Simulation summary

the (110) PdRb$_2$Cl$_3$I surface in Amm2 (4.1-Å-thick slab) was studied in DFT (r2SCAN), where its theoretical band-gap energy equals 2.05 eV.
Within DFT (r2SCAN), a Sc-for-Zr substitution in SnZnAgZr in Pmmm (1 of 8 replaced) is found to have an a-axis length of 4.121 angstrom, a lattice constant b of 4.219 angstrom, a unit-cell edge length c of 4.392 angstrom, a mean distance between the dopant and its 12 nearest neighbours of 2.994 angstrom and a per-atom volume change ΔV/V$_0$ of 0.068 %.
Within BEEF-vdW, a neutral Mo vacancy (site 2 of 2) in Mo2Ir3Rh3 in P-6m2 (24-atom cell) is found to have a density of states N(E) averaged over approximately E$_F$ ± 0.4 eV of 0.745 states/eV per atom.
NbTi$_5$C$_2$ in Pm was studied in DFT (r2SCAN), where its V/N equals 14.8 A^3/atom.
Co$_4$AsP$_3$S$_4$ in Cm was studied in DFT (r2SCAN), where its formation energy equals -0.59 eV atom⁻¹.
the (010) NiPdTe surface in Pnma (7.5-Å-thick slab) was studied in DFT-PBEsol, where its surface energy equals 1.03 J m⁻².
Within r²SCAN+rVV10, the (100) surface of Bi2O2S in Pnnm (7.6 Å film) is found to have an electron affinity (EA) of 3.14 eV.
A Sc-for-Ti substitution in CoMoTi$_2$ in Fm-3m (1 of 16 replaced) was studied in r²SCAN+SOC, where its density of states N(E) averaged over approximately E$_F$ ± 0.4 eV equals 0.933 states/eV per atom.
Al$_2$Mo$_2$Ti in P4/mbm was studied in DFT-PBEsol, where its formation energy equals -0.20 eV atom⁻¹.
Within SOGGA, the (110) Hg$_2$CdSe$_2$Te surface in Cmc2$_1$ (6.6-Å-thick slab) (remark: doubtful: it includes the strain energy of another functional's geometry) is found to have a surface energy of 0.22 J m⁻².
Within hybrid DFT (HSE06), chalcopyrite CdSiAs2 in I-42d is found to have a theoretical maximum gap around the Fermi energy of 1.426 eV and a theoretical HOMO-LUMO energy gap ΔE$_{HL}$ of 1.426 eV. As measured, it has a band gap of 1.6 eV.
The (010) surface of AgCd2GaSe4 in Cm (4.2 Å film) was studied in hybrid DFT (HSE06), where its mean nearest-neighbour (NN) spacing equals 2.442 angstrom, its film thickness (nucleus to nucleus) equals 3.789 angstrom and its shortest interatomic contact equals 2.326 angstrom.
Neutral O in an interstitial position in ZnSr$_2$Ba in C2/m (32-atom supercell) was studied in hybrid DFT (HSE06), where its density of states N(E) averaged over approximately E$_F$ ± 0.4 eV equals 0.801 states/eV per atom.
BiCu$_4$Sr$_4$Sb$_3$ in Imm2 was studied in DFT (r2SCAN), where its mean separation ⟨d⟩ between antimony and its 3 closest neighbors equals 2.607 angstrom.
A P-for-Se substitution in La$_2$AsSe in P4/mmm (1 of 8 replaced) was studied in HSEsol, where its density of states N(E) averaged over approximately E$_F$ ± 0.4 eV equals 0.286 states/eV per atom.
A neutral Al vacancy defect (site 2 of 2) in Al$_3$Ga$_4$As$_7$ in C2 (vs. pure elements, 56 atoms/cell) was studied in DFT (LDA) (remark: doubtful: it includes the strain energy of another functional's geometry), where its formation enthalpy equals 3.93 eV.
Within SevenNet-0 (machine-learned potential), a Zr-for-Hf substitution in TiHfGe in P31m (1 of 9 replaced) is found to have a substitutional energy of -0.14 eV.
As substituting for Se in TaMo3S7Se in P3m1 (1 in 4) was studied in r²SCAN+D3(BJ), where its a-axis length equals 3.228 angstrom, its unit-cell edge length c equals 24.64 angstrom, its mean distance between the dopant and its 3 nearest neighbours equals 2.534 angstrom and its per-atom volume change ΔV/V$_0$ equals -0.322 %.
Ni substituting for Pd in ZrPdIn5 in P4/mmm (25% Ni) was studied in optB88-vdW, where its density of states N(E) averaged over approximately E$_F$ ± 0.4 eV equals 0.506 states/eV per atom.
Within SevenNet-0 (machine-learned potential), Pd substituting for Au (8-fold site) in CaAu5 in P6/mmm (1 in 30) is found to have a substitutional energy of -0.25 eV.
The (101) surface of La2Hf2O5Se2 in I4/mmm (4.0 Å film) was studied in HISS+SOC, where its theoretical band-gap energy equals 3.62 eV.
Within DFT-PBEsol, the (110) surface of Zr8Sn in I4/mmm (13.6 Å film) is found to have a density of states N(E) averaged over approximately E$_F$ ± 0.2 eV of 1.568 states/eV per atom.
Within hybrid DFT (HSE06), Al$_4$Co$_3$Pt in Im-3m is found to have a magnetization M of 0.42 μ_B/atom.
Within hybrid DFT (HSE06), the (11-20) surface of LaNiO6I in P312 (7.8 Å film) is found to have a largest atomic spin magnetic moment of 0.938 Bohr magnetons.
Within hybrid DFT (HSE06), an As-for-S substitution in Y$_2$S$_2$Se in Immm (1 of 14 replaced) (remark: doubtful: it includes the strain energy of another functional's geometry) is found to have a substitutional energy of 3.33 eV.
Within DFT (r2SCAN), ordered Zn$_{0.5}$Cd$_{0.5}$SnSb$_2$ in I-4 is found to have a ΔE$_{mix}$ vs. I-42d ZnSnSb$_2$ and I-42d CdSnSb$_2$ of 4.542 meV/atom.
Within DFT-PBEsol, Zn$_3$HgCd$_2$S$_6$ in Pm is found to have a Voigt–Reuss–Hill shear modulus of 23.37 GPa, a Hill-averaged Young's modulus of 62.88 GPa and a Poisson's ratio ν$_H$ in the Hill approximation of 0.346.
the (110) Zn$_2$Pd$_3$Nb surface in P4/mmm (8.0-Å-thick slab) was studied in HSEsol, where its density of states N(E) averaged over approximately E$_F$ ± 0.2 eV equals 0.391 states/eV per atom.
A neutral Sc-on-Y antisite in Rh$_3$Sc$_2$Y in P4/mmm (vs. pure elements, 24 atoms/cell) was studied in hybrid DFT (HSE06) (remark: doubtful: it includes the strain energy of another functional's geometry), where its formation enthalpy equals -0.41 eV.
Within revTPSS, a Cu-for-Cd substitution in cadmium diarsenide in I4$_1$22 (1 of 8 replaced) (remark: doubtful: it includes the strain energy of another functional's geometry) is found to have a substitutional energy of 1.10 eV.
Within DFT-PBEsol, a neutral Si-on-Pd antisite in PdTi$_2$Si$_2$ in P4/mbm (30-atom supercell) is found to have a density of states N(E) averaged over approximately E$_F$ ± 0.4 eV of 0.615 states/eV per atom.
Within rVV10, a nanosheet of GaRhSe$_3$ in P2$_1$/m (1 monolayer) is found to have an electron affinity (EA) of 4.90 eV.